gaseous IrOF, name: fluorooxoiridium
functional: ωB97M-V without VV10//ωB97X-D3(BJ)
magnitude of the dipole moment: 0.08 D

MeOH adsorbed on fluorinated monoclinic HfO2(-111), with 18.3 F per nm², molecular adsorption, coverage 0.76 nm⁻²
functional: r2SCAN+rVV10
remark: the surface is metastable, as it has a lower form; a bond of the surface opens
E_def(surface): 0.64 eV
deformation energy of the adsorbate: 0.05 eV
adsorbate-surface interaction energy relative to the deformed fragments: -2.03 eV
Ec^nl contribution to E_ads: -0.24 eV
ΔZPE_ads: 0.10 eV
top harmonic vibrational wavenumber of the adsorbate: 3398 1/cm

N at the Σ9 symmetric tilt grain boundary with [11̄0] tilt axis and (221) habit plane in fcc Cu, one segregated atom for every 0.77 nm² of boundary
functional: r2SCAN
remark: only its sign was checked against measurements
change in ideal work of separation per segregant atom, Rice-Wang thermodynamic model, segregant at its most favourable site on either fracture surface (negative if embrittling): -0.37 eV
segregation-induced change in ideal work of fracture per unit area, solute at its most stable site on either fracture surface: -0.08 J m-2

amorphous SiO₂ surface bearing 4.1 OH per square nanometre, etch step (*O)2SiF(OH) + HF(g) → (*O)2SiF2 + H2O(g) (HF replacing OH), 1.45 nm² cell, Si site starting with one 1.59 Å bond to F and 1.59, 1.61 and 1.63 Å bonds to O
functional: transition-state theory on r2SCAN+rVV10
remark: this method missed its lab check on barriers; one patch of a glass that a learned potential made; one site of one small amorphous model; the reference surface relaxed to a lower form; the surface is metastable, as it has a lower form
log10 of the gas-surface reaction rate per open site in s⁻¹ at 1 Torr and 25 °C, gas phase as the initial state: -3.5
log10 of the gas-surface reaction rate per open site in s⁻¹ at 1 Torr and 250 °C, gas phase as the initial state: -1.1
log10 of the gas-surface reaction rate per open site in s⁻¹ at 1 Torr and 600 °C, gas phase as the initial state: 0.3
common logarithm of the elementary-step rate constant in s⁻¹ at 25 °C, referenced to the adsorbed state: -1.8
common logarithm of the elementary-step rate constant in s⁻¹ at 250 °C, referenced to the adsorbed state: 4.1
common logarithm of the elementary-step rate constant in s⁻¹ at 600 °C, referenced to the adsorbed state: 7.2

CoCl2(10-14), reaction Co* + 2 Cl* + 2 CH4(g) → Co vacancy + Co(CH3)2(g) + 2 HCl(g) at a top Co atom (originally bonded to 5 Cl), 1.49 nm² cell
functional: r2SCAN+rVV10
remark: this method missed its lab check on which materials etch
net reaction energy per atom removed: 6.85 eV

amorphous In2O3, O atom (bonded to 3 In; 2.75 Å from the defect) at an O vacancy holding two H (charge 0; as two H on metals; the missing O was bonded to 4 In; nearest metals In at 1.8 Å, In at 2.4 Å, In at 2.5 Å, In at 3.1 Å and In at 3.7 Å)
functional: r2SCAN
remark: not checked against measurements; a learned potential made the glass; with the core hole its sign may differ
O 1s binding energy shift in the initial-state approximation, relative to the O mean in the pristine film: -0.58 eV
ΔEB(O 1s, initial state) with respect to the same site in the defect-free cell: -0.29 eV

gas-phase dissociation Htfac⁺ (rearranged) → CF3C(OH)CHCO + CH3⁺, parent molecule: trifluoroacetylacetone (enol)
functional: ωB97M-V//ωB97X-D3(BJ)
remark: not checked against measurements
E_diss at 0 K: 4.29 eV

aluminum-doped HfO₂ in the polar Pca2_1 phase, Al on 6.25% of cation sites with compensating V_O on 1.56% of O sites, +3% biaxial strain relative to the polar phase's (111) plane, lowest-energy orientation for this phase, one Hf₃₀Al₂O₆₃ SQS cell
functional: LDA
remark: not checked against measurements; the best-oriented polar phase is strongly distorted
E − E(monoclinic film): 39.1 meV per formula unit